Computed values

vdW-DF-cx run on Hf2CrMn2Fe (C2/m) (remark: doubtful: it includes the strain energy of another functional's geometry) finished: formation enthalpy = -0.2 eV per atom
RPA@r2SCAN run on ScIn3S6 (R3) finished: formation enthalpy = -1.2 eV per atom
r²SCAN run on CuPtAl2 (Pmmm) finished: formation enthalpy = -0.6 eV per atom
r²SCAN run on CuCdAlTe3 (Cm) finished: formation enthalpy = -0.5 eV per atom
MACE-MPA-0+D3(BJ) (machine-learned potential) run on CdZn4Se4Te (Imm2) finished: formation enthalpy = -0.6 eV per atom
optPBE-vdW run on Ti2ZnSn (I-4m2) finished: formation enthalpy = -0.2 eV per atom
r²SCAN run on Ta2Al3Si (Fmmm) finished: formation enthalpy = 0.0 eV per atom
r²SCAN run on Pb2SnSTe2 (P-3m1) finished: formation enthalpy = -0.5 eV per atom
vdW-DF3-opt2 run on copper germanide (Pm-3m) finished: formation enthalpy = 0.0 eV per atom
PBEsol run on MgPt2Cd (I4/mmm) finished: formation enthalpy = -0.6 eV per atom
MACE-MPA-0 (machine-learned potential) run on TaMoCo2 (Cmmm) finished: formation enthalpy = 0.0 eV per atom
HSE06 run on Al4AsSb3 (R3m) finished: formation enthalpy = -0.3 eV per atom
PBEsol run on La6Cd3In (Pmm2) finished: formation enthalpy = -0.2 eV per atom
OFR2 run on Y2Cu2Zn (Immm) (remark: doubtful: it includes the strain energy of another functional's geometry) finished: formation enthalpy = -0.3 eV per atom
SOGGA run on NbRhCo4 (F-43m) finished: formation enthalpy = -0.2 eV per atom
r2SCAN+D3(BJ) run on Hf2TiS6 (P-3m1) finished: formation enthalpy = -1.8 eV per atom